Calculations on Ti-site Mn (MnTi) in anatase titanium(IV) oxide (charge -1, spin 2, about D2d symmetry) with r2SCAN on HSE06 geometries yield a sum of Mn atomic spin populations of 3.62 electrons, a sum of O atomic spin populations of 0.16 electrons and a sum of Ti atomic spin populations of 0.21 electrons.